β-Ga2O3 (C2/m), Br on O's site, threefold (two octahedral Ga neighbors) O site, charge +1 by HSE → on-site spring constant k_min of bromine in the most compliant direction 8.5 eV/Å², on-site IFC of Br (intermediate axis) 10.1 eV/Å², on-site spring constant k_max of bromine in the direction of greatest stiffness 16.5 eV/Å²